With HSE, we obtain for Ta<sub>2</sub>GeP in Pc, #7 (remark: doubtful: the cell and its end members may not have kept one structure) a mixing energy relative to TaGe and TaP in the I41md structure of 16.89 meV/atom.